[BEEF-vdW] Zr3GeP (P-1) (remark: doubtful: it includes the strain energy of another functional's geometry): formation energy = -0.83 eV/atom
[PET-OMAD-S (machine-learned potential)] YRu (R-3m): formation energy = 0.11 eV/atom